Crystal; Symmetry; System; Functional; Remark; Result
NaSbO2; C2/c, #15; -; MACE-MPA-0 (machine-learned potential); -; "G_H 18.91 GPa; polycrystalline Young's modulus (Hill) 48.45 GPa; maximum zone-centre phonon frequency ω_max of the modelled cell 560.7 1/cm; ν_VRH 0.281; longitudinal sound velocity v_l (polycrystalline) 3.688 km/s; v_t (polycrystal) 2.036 km/s"
Ti-Ta-Ni compound TiTaNi4; F-43m, #216; neutral Ni antisite on the Ta site, 24-atom cell; RPBE; -; "density of electronic states g(E) within roughly 0.4 eV on either side of the Fermi level 1.144 states/eV per atom; net spin magnetic moment per cell 0.001 μB; maximum local spin moment 0.000 μB"
BaGa4Sn; P3m1; (11-20) surface, 9.5 Å film; r2SCAN; -; WF 3.4 eV
Pt-Ni-Ag-Al compound Pt2NiAgAl4; Amm2, #38; -; SevenNet-l3i5 (machine-learned potential); doubtful: it relaxed to a cell whose proportions differ from the given one's by over 8%; cell volume per atom 15 Å³/atom